DFT results

- Pt(111) with adsorbed cyclo-CH(CH3)CH2CH2CH2CH2: detailed balance with unit sticking on rev-vdW-DF2 (remark: this method missed its lab check on binding energies) log₁₀ of the desorption rate coefficient in s⁻¹ at 200 °C 8.3, log₁₀ of the desorption rate coefficient in s⁻¹ at 300 °C 9.7, log₁₀ of the desorption rate coefficient in s⁻¹ at 400 °C 10.7
- F on O's site in amorphous In-Ga-Zn oxide (In:Ga:Zn = 2:1:3), at an O site originally bonded to In at 2.15 Å, In at 2.18 Å, In at 2.22 Å, In at 2.28 Å, Fermi level at the conduction band minimum, against ½F2 and ½O2: DD-PBE0 (remark: a learned potential made the glass; not checked against measurements; one site in one model; includes a lasting rearrangement of the glass) E_form, charge state -1 0.69 eV
- bare (110) face of tungsten, reaction C4H11OSi* + H2O → SiMe3(OMe) + OH* at a full inhibitor layer of methoxytrimethylsilane (bound by SiMe3(OMe) → SiC4H11O* + ½ H2; 2.7 per nm²), lateral cell area: 1.48 nm²: optB88-vdW//r2SCAN+rVV10 (remark: r2SCAN+rVV10 missed its lab check on layers' densities and losses; some of the layer's molecules broke further as it was packed) activation energy from the adsorbed state 0.56 eV, E_TS relative to the separated reactants 0.21 eV, adsorbed-product state energy with respect to the isolated reactants -0.99 eV, reaction energy from the separated reactants to the separated products -0.42 eV, gaseous product desorption energy 0.57 eV
- [Ru(CH5N)(H2O)5]³⁺ in aqueous solution, octahedral, doublet, ligand bound by 1 amine N; ligand, in any protonation state: methylamine: B3LYP-D4/C-PCM with no outer waters Ru–N coordination bond length for the ligand's amine group 2.080 angstrom, min. Ru–water bond length 2.036 angstrom, length of the longest ruthenium–water bond 2.133 angstrom
- 4H-silicon carbide, point defect Au(i), total magnetic moment 1 μB for q = 0 and 0 μB for q = -1, metastable configuration at q = 0: DD-r2SCAN (remark: one charge is never the lowest (negative U); from an extrapolated curve; such barriers missed their lab check, and real ones can be far lower) ΔE_b for hole capture, q = -1 (classical, from potential energy curves along the configuration coordinate) 2.36 eV
- isolated system of one neutral chromium atom and one neutral lanthanum atom, lowest-energy spin-unrestricted solution found: scalar-relativistic r2SCAN ⟨S²⟩ value at R = 2.2 Å 4.65
- Li2MgTl in Fm-3m, r²SCAN geometry: r2SCAN + spin-orbit coupling product of bulk resistivity and electron mean free path, ρ₀λ, for constant mean free path 12.4 ×10⁻¹⁶ Ω m²
- gaseous SiH3(NsBu2), name: (di-sec-butylamino)silane (DSBAS): ωB97M-V without VV10//ωB97X-D3(BJ) μ 1.33 D
- F atom elimination from NbF4 upon gas-phase electron capture to leave the NbF3⁻ anion: B2GP-PLYP-D3(BJ)//ωB97X-D3(BJ) (remark: not checked against measurements; a ground state's spin is unsure) thermodynamic energy threshold E_thr at 0 K 4.64 eV
- amorphous 5:1:3 indium-gallium-zinc oxide, O atom (neighbours Zn at 1.94 Å (which has 4 O), In at 2.16 Å (6 O), In at 2.17 Å (6 O), In at 2.23 Å (6 O)), melt-quench model no. 4, without defects, 1 eV smearing, energy calibration from the experimental ZnO peak position: LAK with a full core hole on r2SCAN geometries (remark: not checked against measurements; a learned potential made the glass) O K-edge σ_abs at peak 1 of 2 1.19 Mb, O K-edge XAS intensity at the top of peak 2 of 2 (as a cross section) 0.99 Mb
- zinc-blende AlAs in F-43m, vacancy on As's site, charge +1, no free-carrier scattering, 1e20 defects/cm³: r2SCAN + T-matrix and Boltzmann transport (remark: this method missed its lab check on dopants that give free carriers; the defect's scattering is probably a little low; a lower structure may have been missed; this charge state may not be the stable one; rough, as an atom is too loosely held to be harmonic) phonon thermal conductivity at 200 K 26.4 W m⁻¹ K⁻¹, phonon thermal conductivity at 400 K 17.9 W m⁻¹ K⁻¹, phonon thermal conductivity at 600 K 13.9 W m⁻¹ K⁻¹
- α-arsenic(III) selenide, point defect F(i): HSE06 closest fluorine–arsenic distance, charge state +1 1.74 angstrom, closest fluorine–arsenic distance, charge state -1 1.86 angstrom